DFT results

DFT-r2SCAN run on tetragonal AgPdSc2 (P4/mmm), (1 1 0) surface, 9.4 Å film finished: average nearest-neighbor distance ⟨dNN⟩ = 2.765 Å, extent of the slab's atomic coordinates along the surface normal = 7.119 Å, shortest interatomic distance d_min = 2.672 Å
HSEsol run on tetragonal ordered Ge0.25Si0.75 (P-4m2), (1 0 0) surface, 13.6 Å film, hydrogen-capped finished: E_vac − E_VBM = 4.90 eV